First-principles data

[r2SCAN+rVV10] GeSiO₃ (R3̄): lattice contribution to the thermal conductivity along a at 300 K (Boltzmann transport, r2SCAN functional) = 28.16 W/m-K, κph(300 K) parallel to b from the Peierls–Boltzmann equation at the r²SCAN level = 28.16 W/m-K, lattice thermal conductivity κL in the c direction at 300 K from the phonon BTE with the r2SCAN functional = 6.42 W/m-K, mean free path above which phonons carry half of the heat at 300 K (Boltzmann transport, r²SCAN) = 91.2 nm, average lattice thermal conductivity κL at 300 K without isotope scattering (Boltzmann transport equation, r2SCAN) = 21.37 W/m-K, four-phonon (4ph) share of scattering among the phonons responsible for heat transport at 300 K from the Peierls–Boltzmann equation in r2SCAN = 2.5 %
[r2SCAN, from the Fermi surface] Zr₂Be₂In intermetallic (P4/mbm): mean intraband plasma frequency = 3.17 eV